Calculated properties

Formula	Space group	Case	Functional	Remark	net spin moment [μB/atom]
orthorhombic ZrNiAs	Pnma	-	DFT-PBE	-	0.00
rhombohedral CdMn4S5	R-3m	-0.75% biaxial strain in the (0001) plane	DFT-PBEsol	-	1.68
rutile MnF2	-	+1.2% biaxial strain in the (001) plane	PBE+U	not the ground state	1.67
orthorhombic RuAg	Cmmm	at 6 GPa	DFT-PBE	doubtful	0.24
hexagonal CrFeCo2P2	P-62m	-	DFT-PBE	-	0.58
CsFeGaF6	Imma	-	PBE+U	-	0.00
hexagonal HfMn6Ge6	P6/mmm	-	DFT-PBEsol	-	0.86
monoclinic ordered Co2Si0.75Ge0.25	Pm	spins alternating (010) planes	DFT-PBEsol	doubtful	0.00
monoclinic Ti3TaO8	P2/m	-	DFT (LDA)	-	0.04
cubic TiCrCo4	F-43m	-2.25% biaxial strain in the (001) plane, other dimensions held	PW91	-	1.11
CaFeF4	I4/mcm	-	rSCAN	-	0.67
triclinic HgV2P4O14	P-1	-3% biaxial strain in the (010) plane, other dimensions held	DFT-PBE	-	0.12
rhombohedral GdGaO3	R3c	-	WC	-	1.40
triclinic K5Cr8O16	P-1	-	PBE+U	-	0.72
ZnCo3C	Pm-3m	spins ferromagnetic	rSCAN	-	0.78
orthorhombic Fe3Co3Pt2	Pmmm	+1.5% uniaxial strain along [100]	DFT (LDA)	-	1.59
HfVS3Se	-	two-dimensional structure, on the lattice of HfSnS3Se	DFT-HSE06	-	0.17
hexagonal CoCu	P-6m2	-	DFT-PBE	-	0.79
rhombohedral Co3RuSi4	R3	-	DFT (LDA)	-	0.06
cubic Y3Ni3Sb4	I-43d	-	DFT-PBE	-	0.00
tetragonal EuMn4Al8	I4/mmm	-	PBE+U	-	0.00
tetragonal Ta3VS10	P4mm	-	revPBE	-	0.07
Ru2FeV	Fm-3m	on the lattice of Ru2FeSn	revPBE	-	1.12
MnFePtCo	P4mm	-	DFT-PBEsol	-	2.18